At the DFT (PBEsol) level, Bi3AlO6 [R3] shows a hole mass (harmonic mean over directions) of 1.575 m_e.
According to GLLB-SC, As1 Ga1 In4 P4 [Cm] has a hole mass (harmonic mean over directions) of 0.175 m_e.
According to DFT (PBE), titanium orthosilicate [Cmmm] has a hole mass (harmonic mean over directions) of 1.888 m_e, a shear modulus (Hill average) of 144.5 GPa, a Young's modulus (Hill average) of 359.9 GPa, a Poisson's ratio (Hill average) of 0.245 and a longitudinal speed of sound in a polycrystal of 10.17 km/s.
According to DFT (PBEsol), O4 Pb1 Ti1 [Cmmm] (+1.2% (001) biaxial strain) has a hole mass (harmonic mean over directions) of 1.791 m_e.